Simulation summary

[TM] trigonal hafnium zirconium carbide (HfZr2C3) (P-3m1), (10-10) surface plane, 11.4 Å film (remark: doubtful: it includes the strain energy of another functional's geometry): surface formation energy = 4.06 J/m^2